Computed values

According to DFT-PBEsol, Al-site S in the Σ5 (210)/[001] symmetric tilt GB of RuAl with the CsCl structure (0.84 solute atoms per nm²) (remark: not checked against measurements) has a segregation energy from the same sort of site in bulk RuAl (negative if bound) (most stable site) of -1.00 eV.